First-principles data

Formula & Space group & Case & Method & Remark & Work function Φ [eV] \\
\hline
(101̄0)-oriented Ca₃NiAl₃Si₂ surface & P6̄2m, No. 189 & film thickness 17.7 Å & HISS & - & 3.08 \\
(101̄0)-oriented ZrPtSi surface & P6₃mc, No. 186 & film thickness 14.6 Å & HSE & - & 4.94 \\
AgCu2 & - & (11-20) film, about 8 Å thick ({211} on the underlying cubic axes), with Al for the outermost Ag & HISS & doubtful & 4.25 \\
Ba4InO & - & (001) film, about 9 Å thick (on the ordered crystal's own axes) & r²SCAN & - & 2.01 \\